DFT results

[DFT (PBEsol)] BeAgAuSiS4 (I-4) (remark: doubtful: the cell and its end members may not have kept one structure): alloy formation enthalpy from the I-4 parent compounds BeAg2SiS4 and BeAu2SiS4 = -1.858 meV atom⁻¹